Crystal	Space group	Case	Theory	Result
tetragonal Y2Ir4CoSi3	P-4m2	Ni_{Ir} defect (site 1 of 3), 1 of 16 replaced	r2SCAN+rVV10	electronic density of states near the Fermi level (within about 0.4 eV) 0.479 states/eV per atom; spin polarization ratio near the Fermi energy -1.87 %; M_tot per cell 7.649 μ_B; highest spin moment of any atom 2.001 μ_B
Ti3Se4STe	Cm	-	r2SCAN+D3(BJ)	electronic density of states near the Fermi level (within about 0.4 eV) 0.335 states/eV per atom; mixing enthalpy with respect to P31m Ti3S5Te and P31m Ti3Se5Te -2.069 meV/atom
tetragonal WMo2Al	P4_2/mmc	V_{Mo}^× defect, 32-atom supercell	hybrid DFT (HSE06)	electronic density of states near the Fermi level (within about 0.4 eV) 0.397 states/eV per atom
monoclinic Si2CGe	Pm	V_{Si}^× defect (site 3 of 8), 32-atom supercell	DFT (r2SCAN)	electronic density of states near the Fermi level (within about 0.4 eV) 0.182 states/eV per atom
cubic ScCoCuIn	F-43m	Co_{In}^× defect, 32-atom supercell	DFT (PBEsol)	electronic density of states near the Fermi level (within about 0.4 eV) 0.786 states/eV per atom
orthorhombic ordered Sn0.3Ge0.7	Imm2	V_{Sn}^× defect (site 3 of 3), 30-atom supercell	DFT (r2SCAN)	electronic density of states near the Fermi level (within about 0.4 eV) 0.242 states/eV per atom
cubic ordered In0.25Ga0.75Se	Pm-3m	-	DFT (r2SCAN)	electronic density of states near the Fermi level (within about 0.4 eV) 0.354 states/eV per atom
tetragonal AgCu2	I4/mmm	V_{Cu}^× defect, 27-atom supercell	DFT (PBEsol)	electronic density of states near the Fermi level (within about 0.4 eV) 0.275 states/eV per atom